Computed values

| crystal | symmetry | system | functional | remark | result |
|---|---|---|---|---|---|
| Hf2Ti3VN6 | Cm | - | DFT-PBEsol | - | density of states within about 0.4 eV of the Fermi level 0.405 states/eV per atom |
| CGeSi4 | Imm2 | - | DFT-PBE | doubtful: it includes the strain energy of another functional's geometry | formation energy 0.28 eV per atom |
| Ta2Nb2VMoN6 | P-6 | +2% uniaxial strain along [0001] | DFT-r2SCAN | - | lattice constant a 5.135 Å; lattice constant c 5.844 Å; density 9.689 g/cm³; mean distance to the nearest neighbour 2.059 Å; shortest distance from Nb to its first shell of neighbours 2.160 Å; longest distance from Nb to its first shell of neighbours 2.179 Å |
| LAO | P3m1 | - | DFT-PBE | doubtful | hole mass (harmonic mean over directions) 1.329 m_e |
| SrCo7O9 | P4/mmm | - | PBE+U | - | formation energy -1.20 eV per atom |
| Mn2CoNiP2 | Pmn21 | - | MACE-MPA-0 (machine-learned potential) | - | volume 11.3 Å³ per atom |
| K2TaVO6 | Fm-3m | - | MACE-MPA-0 (machine-learned potential) | without LO-TO splitting | highest zone-center phonon 825 cm⁻¹ |
| YIn2GaN4 | Cm | - | PET-MAD-S 1.6+D3(BJ) (machine-learned potential) | - | shear modulus (Hill average) 47.86 GPa; Young's modulus (Hill average) 128.6 GPa; Poisson's ratio (Hill average) 0.344; longitudinal speed of sound in a polycrystal 5.720 km/s; transverse speed of sound in a polycrystal 2.790 km/s; elastic Debye temperature 378.4 K |